With r2SCAN+rVV10//rev-vdW-DF2, we obtain for CH₃C(C)C(CH₂)CH₃* + O* → CH₃C(C)C(CH)CH₃* + OH* on Ru(0001) (remark: the same calculation in rev-vdW-DF2 missed its lab check) an activation energy relative to the separately adsorbed reactants of 1.53 eV.

Calculations on the reaction Si-Si + HCl → Si-Cl + H-Si of one molecule with one Si-Si bond in a-SiC:H (42 at.% H, Si₄₀C₄₄H₆₀) (at one 2.49 Å bond picked for a low product, with the attacked Si bonded to 1 H, 2 C and 1 Si, and the leaving Si to 3 C and 1 Si at angles of 98°, 107° and 135° to the bond) with transition-state theory on r2SCAN+rVV10 (remark: not checked against measurements; the glass is a bond-switching model; may be several orders of magnitude too high; the highest of 3 saddles; no tunnelling or back reaction) yield a common logarithm of the rate constant in s⁻¹ at T = 25 °C, given a molecule neighboring the bond of -17.8 and a base-10 logarithm of the per-bond reaction rate in s⁻¹ under equilibrium with the gas phase (p = 1 bar, T = 25 °C) of -31.0.

With HSE06 ΔSCF on r2SCAN geometries, we obtain for a Ga atom (with a share of the trapped electrons; neighbours O at 1.81, 1.86 and 1.92 Å; nearest metal In at 2.59 Å; 2.5 Å from the defect) at interstitial H (charge -1; as a hydroxyl; nearest metals Zn at 2.4 Å, Zn at 2.5 Å, Ga at 2.5 Å, Ga at 2.5 Å and In at 2.8 Å) in amorphous-phase InGaZnO₄ (remark: not checked against measurements; a learned potential made the glass; metals trap two of the electrons, and in HSE06 such forms are almost never as stable as charge +1; without the cell's charged background, about 0.2 eV higher per unit of positive charge) a Ga 2p BE shift vs. mean Ga BE of the defect-free film of -0.50 eV.

With scalar-relativistic LDA, we obtain for an isolated system of one neutral molybdenum atom and one neutral tellurium atom (lowest electronic state found, relative to the separate atoms) (remark: not checked against measurements) an energy relative to the separated atoms at R = 0.8 Å of 613.0 eV, an energy relative to the separated atoms at R = 0.9 Å of 385.9 eV, an energy relative to the separated atoms at R = 1 Å of 252.2 eV, an energy relative to the separated atoms at R = 1.1 Å of 166.9 eV, an energy relative to the separated atoms at R = 1.2 Å of 110.5 eV and an energy relative to the separated atoms at R = 1.3 Å of 73.28 eV.

With optB88-vdW//rev-vdW-DF2, we obtain for decomposition of adsorbed CHCHC to adsorbed CHC and adsorbed CH on the Rh(211) surface (remark: not checked against measurements) a surface reaction energy ΔE, each adsorbate in its own cell of -0.24 eV.

Calculations on a freestanding [21̄1̄0]-oriented nanowire, 1.21 nm in diameter, of MoP (molybdenum phosphide) in P6̄m2, #187 (26 atoms per repeat, as Mo13P13, 300 K, current along the wire) with RPBE on rescaled r2SCAN geometries (remark: not checked against measurements; functionals differ widely on its moments; the k-mesh may miscount a channel) yield a G_ball (ΔEF = -0.2 eV) of 7.07 G₀, a G_ball (ΔEF = -0.1 eV) of 7.37 G₀, a G_ball (ΔEF = +0.1 eV) of 6.67 G₀ and a G_ball (ΔEF = +0.2 eV) of 6.33 G₀.

Calculations on one impact of a neutral 25 eV Ar atom on fluorinated (1̄11) facet of m-HfO₂ carrying 18.3 F per nm² (incident along the normal, aimed at a point 0.1 Å from the highest Hf atom, on a line that passes 0.54 Å from F 1.8 Å above the top and 0.10 Å from Hf at the top, slab at 0 K, depths below the host's highest atom, negative above it) with r2SCAN molecular dynamics (remark: one trajectory, not a mean) yield a shortest projectile–atom distance in the 43.4 fs snapshot of 2.22 Å, a shortest projectile–atom distance in the 61.1 fs snapshot of 2.22 Å, a shortest projectile–atom distance in the 99.3 fs snapshot of 2.24 Å, a shortest projectile–atom distance in the 117.3 fs snapshot of 2.69 Å, a shortest projectile–atom distance in the 132.3 fs snapshot of 2.80 Å and a shortest projectile–atom distance in the 162.3 fs snapshot of 3.40 Å.

With DFT (PBEsol), we obtain for the close-packed steps (A and B in turn) on the (0001) surface of Co in P63/mmc (unreconstructed, one layer high, from the vicinal (01-16) surface with terraces 6.4 Å wide, mean of two alternating steps) (remark: such dipoles came out smaller than the few measured ones) a step dipole per period along the edge (positive values lower the work function) of 0.190 D.

Calculations on an O atom (bonded to 2 O) of intact adsorbed O3 on (2×1)-reconstructed Si₀.₅Ge₀.₅(100) with each dimer atom capped by a single H (coverage 0.82 per nm²) with r2SCAN ΔSCF on r2SCAN+rVV10 geometries (remark: not checked against measurements; one random arrangement of the alloy; at best metastable, as a reacted form is lower; a bond of the surface opens) yield an initial-state part of the O 1s shift (relative to O bonded to 2 O in gaseous O3) of -4.92 eV.

With r2SCAN+rVV10, we obtain for Si_2O≡Si dangling bond near the Si(001)/HfSiO₄ interface (0.6 Å into the Si from interface 2, the lower (001) face of Si against HfSiO4, total charge 0, reaction: Si• + HF → Si-F + H) (remark: one path at one site in one model; the released atom ends up bonded, not free; not checked against measurements) a reaction energy, ΔE of -0.68 eV.

With rev-vdW-DF2, we obtain for the surface reaction NO(ads) → N(ads) + O(ads) on Al-terminated θ-CuAl₂(001) (remark: the saddle has no imaginary mode on a rigid slab; the surface itself rearranges) a breaking N-O bond distance at the TS of 1.61 Å, a net Bader charge on the adsorbate in the activated complex of -2.59 e and a change in forward activation energy on including zero-point energy of -0.04 eV.

Calculations on Fe-substituted polar orthorhombic ZrO₂ with Fe on 12.5% of cation sites and 3.12% of the O sites vacant to compensate it (stress-free, one quasi-random Zr28Fe4O62 cell, single domain, axis 1 the long one and 3 along the polarization as counted from fluorite) with DFT (LDA) (remark: not checked against measurements; the gap is narrow, which makes responses unsure) yield a piezoelectric strain coefficient d33 of -3.4 pm/V, a piezoelectric strain coefficient d31 of 0.5 pm/V, a piezoelectric strain coefficient d32 of -6.5 pm/V, a piezoelectric strain coefficient d15 of -1.1 pm/V, a piezoelectric strain coefficient d24 of 14.4 pm/V and an effective piezoelectric coefficient d33,f of a clamped film along c of -5.56 pm/V.

Calculations on the gas-phase reaction MoO2Br2 + SiF(OH)(OSiH3)2 → MoO(OSiF(OSiH3)2)(OH)Br2 (second reactant: a molecular model of a silanol beside a fluoride; surface modeled: silica) with PW6B95-D3(BJ)//ωB97X-D3(BJ) (remark: not checked against measurements) yield a Δ‡H at 298 K (singlet PES, referenced to separated reactants) of 50.0 kJ mol⁻¹.

With HSE06 on r2SCAN geometries, we obtain for an O atom (bonded to 1 In and 2 Ga; 3.25 Å from the defect) at an O vacancy holding two H (charge +2; as one H on metal and a hydroxyl; the missing O was bonded to 1 In, 2 Ga and 1 Zn; nearest metals Ga at 1.7 Å, Ga at 2.2 Å, In at 2.4 Å, Zn at 2.5 Å and Zn at 3.6 Å) in amorphous 1:2:1 indium-gallium-zinc oxide (remark: such values missed their lab check; a learned potential made the glass) a C_Q (e²qQ/h) of ¹⁷O of 5.58 MHz.

Calculations on C₂H₄* + O* → CH₂CH* + OH* on Mo(110) with r2SCAN+rVV10//rev-vdW-DF2 (remark: the same calculation in rev-vdW-DF2 missed its lab check) yield an activation energy relative to the separately adsorbed reactants of 1.51 eV.

Calculations on LuNiGe in Pnma, #62 (r2SCAN structure, axes b < a < c) with DFT (PBEsol) yield a ⟨vF⟩ of 4.44 ×10⁵ m/s.

With ωB97X-D3(BJ), we obtain for gaseous Ru(C6H6)(C4H6)⁺ (doublet, cation of: (benzene)(butadiene)ruthenium) a zero-point energy correction of 5.268 eV.

Calculations on the reaction Si-Si + HF → Si-F + H-Si of one molecule with one Si-Si bond in hydrogenated amorphous silicon (a-Si:H) containing 10% hydrogen (H₁₂Si₁₀₈ supercell) (mean over 2 typical bonds) with r2SCAN on r2SCAN+rVV10 geometries (remark: barely checked against measurements; a learned potential made the glass; probably about 0.2 eV too low, to judge by coupled cluster on molecules; many such bonds gave no path) yield an energy barrier relative to the most stable pre-reaction complex at the bond of 0.68 eV.

With r2SCAN-D4//ωB97X-D3(BJ), we obtain for the gas-phase addition MoO2Br2 + SiH4 → Mo(SiH3O)(OH)Br2 (remark: not checked against measurements) a reaction enthalpy ΔHr (298 K) of -34.3 kJ mol⁻¹.

With PBE0-D3(BJ)/SMD//B3LYP-D4, we obtain for Si–Si bond scission by NH₂O⁻ in water for the silicon model cluster SiH₂(SiH₃)–SiH₃ (3 further explicit waters, etchant at 1 mol/L, associative path) (remark: this method missed its lab check) a reactant-complex free energy at 25 °C, referenced to the free reactants of 26.4 kJ mol⁻¹, a G(TS1) − G(separated reactants) for Si–O formation at 25 °C of 29.2 kJ mol⁻¹, a relative free energy ΔG of the adduct IM1 at 25 °C (separated reactants taken as zero) of 13.4 kJ mol⁻¹, a relative Gibbs energy of TS2 (Si-Si cleavage, 25 °C, separated reactants = 0) of 53.1 kJ mol⁻¹, a ΔG(separated reactants → Int2) at 25 °C, with the bond cleaved and a new substituent on the central atom of 51.2 kJ mol⁻¹ and a ΔG‡ for H transfer via TS3 measured from the separated reactants at 25 °C of 73.4 kJ mol⁻¹.

With r2SCAN+rVV10, we obtain for gadolinium-doped wurtzite AlN (8.33% of cation sites) ((0001) film at -2% biaxial strain, one quasi-random Al44Gd4N48 cell) (remark: the same calculation in HSE06 missed its lab check; 4f levels left out) a calculated E_gap (counting any defect levels) of 4.2 eV.

Calculations on the reaction Si-H* + Si2Cl6 → Si-Si(SiCl3)Cl2* + HCl (ligand exchange on a hydrogen-ended surface; SiCl3 = trichlorosilyl) on 4H-SiC(0001), with one H on each top Si atom (0.98 nm² cell) with transition-state theory on RPBE//r2SCAN+rVV10 (remark: not checked against measurements; on the hexagonally stacked one of this polytype's two terraces) yield a log10 of the reaction rate per free site (s⁻¹) from the gas phase at 1 Torr and 100 °C of -57.3, a log10 of the reaction rate per free site (s⁻¹) from the gas phase at 1 Torr and 200 °C of -45.0, a log10 of the reaction rate per free site (s⁻¹) from the gas phase at 1 Torr and 300 °C of -37.0 and a log10 of the reaction rate per free site (s⁻¹) from the gas phase at 1 Torr and 400 °C of -31.3.

With r2SCAN + T-matrix and Boltzmann transport, we obtain for carbon replacing oxygen in β-gallium(III) oxide in C2/m, #12 (threefold (two tetrahedral Ga neighbors) O site, neutral, C relaxed off the site, 1e20 defects/cm³) (remark: this method missed its lab check) a mean rate of pure mass-difference scattering of phonons by defects at 1.5 THz of 0.0012 ns⁻¹, a mean rate of pure mass-difference scattering of phonons by defects at 2 THz of 0.0041 ns⁻¹, a mean rate of pure mass-difference scattering of phonons by defects at 3 THz of 0.019 ns⁻¹, a mean rate of pure mass-difference scattering of phonons by defects at 4 THz of 0.074 ns⁻¹ and a mean rate of pure mass-difference scattering of phonons by defects at 6 THz of 2.5 ns⁻¹.

Calculations on a C atom (in C12H31MoN4; bonded to N and 3 C; C-N 1.48 Å, C-C 1.52 to 1.53 Å) of the adsorbed product of the step O-H* + Mo(NtBu)2(NMe2)2 → O-Mo(NtBu)(NHtBu)(NMe2)2* on OH-terminated α-cristobalite SiO₂(101) bearing 4.9 single Si–OH groups per square nanometer (coverage 0.61 per nm²) with HSE06 ΔSCF on r2SCAN+rVV10 geometries (remark: its lab check passed, but had no case like this; the product may have lower forms) yield a C 1s binding energy (referenced to the vacuum level of the adsorbate-free surface, calibrated to one measured line) of 291.20 eV.